First-principles data

Calculations on tetragonal CaFeCoC2(100) surface [I-4m2] (d_slab = 6.8 Å) with r²SCAN yield a mean distance to the nearest neighbour of 2.015 Å, a distance between the film's outermost nuclei of 5.354 Å and a shortest distance between two atoms of 1.802 Å.
With r²SCAN, we obtain for the (001) surface of Au2GeSb [Pmmn] (14.8 Å film) a mean distance to the nearest neighbour of 2.714 Å, a distance between the film's outermost nuclei of 13.18 Å and a shortest distance between two atoms of 2.660 Å.
Calculations on a (110) surface slab of Y2ZnIn (t ≈ 8 Å, outermost In atoms replaced with Al) with PBEsol yield a mean distance to the nearest neighbour of 3.059 Å, a height between the outermost atoms of 5.121 Å and a distance from a replaced site to the nearest atom of the rest of the film of 3.111 Å.
Calculations on monoclinic In5GaAs2Sb4(100) surface [C2] (d_slab = 6.7 Å) with r²SCAN yield a mean distance to the nearest neighbour of 2.685 Å, a distance between the film's outermost nuclei of 5.112 Å and a shortest distance between two atoms of 2.590 Å.
Calculations on the (101) surface of La5In3 [I4/mcm] (11.0 Å film) with r²SCAN yield a mean distance to the nearest neighbour of 3.266 Å, a distance between the film's outermost nuclei of 9.559 Å and a shortest distance between two atoms of 3.038 Å.
Calculations on orthorhombic Pd5CuGa6(010) surface [Cmmm] (d_slab = 6.5 Å) with r²SCAN yield a mean distance to the nearest neighbour of 2.610 Å, a distance between the film's outermost nuclei of 4.566 Å and a shortest distance between two atoms of 2.569 Å.
Calculations on tetragonal Sr4Au2N(001) surface [I4/mmm] (d_slab = 15.7 Å) with r²SCAN yield a mean distance to the nearest neighbour of 2.750 Å, a distance between the film's outermost nuclei of 13.03 Å and a shortest distance between two atoms of 2.449 Å.
With PBEsol, we obtain for a (100) film of Ca2MgPt2 (about 9 Å thick, with Ba for the outermost Ca) a mean distance to the nearest neighbour of 2.723 Å, a height between the outermost atoms of 7.631 Å and a distance from a replaced site to the nearest atom of the rest of the film of 2.946 Å.
Calculations on cubic tin monotelluride(11-20) surface (d_slab = 13.3 Å) with PBEsol yield a mean distance to the nearest neighbour of 2.984 Å, a distance between the film's outermost nuclei of 11.25 Å and a shortest distance between two atoms of 2.971 Å.
Calculations on orthorhombic Sc2SbSe(100) surface [Pnma] (d_slab = 10.2 Å) with r²SCAN yield a mean distance to the nearest neighbour of 2.674 Å, a distance between the film's outermost nuclei of 9.248 Å and a shortest distance between two atoms of 2.516 Å.
With r²SCAN, we obtain for theta-tantalum mononitride(11-20) surface [P-6m2] (d_slab = 8.8 Å) a mean distance to the nearest neighbour of 2.155 Å, a distance between the film's outermost nuclei of 7.183 Å and a shortest distance between two atoms of 2.058 Å.
With r²SCAN, we obtain for monoclinic La8AuZn2(110) surface [C2/m] (d_slab = 10.0 Å) a mean distance to the nearest neighbour of 3.049 Å, a distance between the film's outermost nuclei of 9.524 Å and a shortest distance between two atoms of 2.973 Å.